DFT results

Calculations on the reaction SiH4* → SiH3* + H* on Si-terminated C54-TiSi2(111) precovered with 7.3 Cl per nm² (1.36 nm² cell) with rev-vdW-DF2 (remark: the layer has a lower arrangement that the search missed; the surface itself rearranges; counts from the reactant's rearranged layer; the top may be too high, as its layer is in a higher form than the reactant's; may include a further rebuilding of the surface) yield a d(Si–H) at the transition state for the bond being cleaved of 2.24 Å, an absolute value of the transition-state imaginary frequency, frozen slab of 438 1/cm, a net Bader charge on the adsorbate in the activated complex of -0.59 e and a ZPE(TS) − ZPE(reactant state) of -0.03 eV.
With rev-vdW-DF2, we obtain for SiH2_ads → SiH_ads + H_ads on silicon-terminated CoSi2(111) a d(Si–H) at the transition state for the bond being cleaved of 2.37 Å, an absolute value of the transition-state imaginary frequency, frozen slab of 204 1/cm, a net Bader charge on the adsorbate in the activated complex of -0.34 e and a ZPE(TS) − ZPE(reactant state) of -0.07 eV.